When low-density amorphous InGaZnO₄ (5.24 g/cm³) with an O vacancy (Fermi level at the conduction band edge, relative to ½O₂) is calculated with r2SCAN meta-GGA (remark: a learned potential made the glass; not checked against measurements), the standard deviation over sites of the formation energy (charge +2) is 0.63 eV and the standard deviation over sites of the formation energy (charge 0) is 0.36 eV.
We ran rev-vdW-DF2 on c-BP (remark: not checked against measurements) and found that its energy of formation (from α-boron and black phosphorus) is -0.45 eV/atom.